Computed values

Crystal & Space group & Case & Theory & Remark & Result \\
\hline
Rb$_2$K$_2$Sr$_3$CaBi$_4$ & Fmm2, #42 & on the lattice of Rb2K2Sr3CaSb4 & HSE06 & - & calculated band gap 1.32 eV \\
CsRbK$_2$Cl$_4$ & P2/m, #10 & - & BEEF-vdW & - & atomic volume 37.5 A^3/atom \\
Ca$_3$GaO & Pm-3m, #221 & -1.6% biaxial strain in the (001) plane & TM & doubtful: the k-mesh, or the interpolation on it, may be too coarse & atomic volume 21.3 A^3/atom \\
AlB$_4$N$_5$ & I-4m2, #119 & - & HLE17 & - & directionally averaged hole effective mass (harmonic mean) 1.009 m0 \\
Cu$_2$TiTe$_3$ & Imm2, #44 & - & LDA & doubtful: it includes the strain energy of another functional's geometry & enthalpy of formation -0.17 eV/atom \\
barium nickelate & P6$_3$mc, #186 & +2% biaxial strain in the (0001) plane & PBEsol & without LO-TO splitting & maximum zone-center phonon frequency (no LO-TO splitting) 634 1/cm \\
GaAl$_7$N$_8$ & P3m1, #156 & - & HISS+SOC & - & calculated direct band gap 5.800 eV \\
SnCd4Se4Te & R3m & - & r²SCAN+rVV10 & without LO-TO splitting & maximum zone-center phonon frequency (no LO-TO splitting) 170 1/cm \\
AlBN$_2$ & R3m, #160 & at 1.5 GPa & r2SCAN & - & change in cell volume -0.573 % \\
Ga2AlSb3 & I-4m2 & - & PBEsol & - & calculated band gap 0.39 eV \\
GaScInN3 & P2/m & - & HSE06 & - & D$_{calc}$ 6.762 g/cm^3; ⟨d$_{NN}$⟩ 2.190 Å; cell length a 5.474 Å; b-axis lattice constant 3.153 Å; c-axis lattice parameter 7.726 Å; β (conventional cell) 90.27 degrees \\
Ba2ScTiO6 & Fm-3m & - & TM & - & density of states within about 0.2 eV of the Fermi energy 0.673 states/eV per atom \\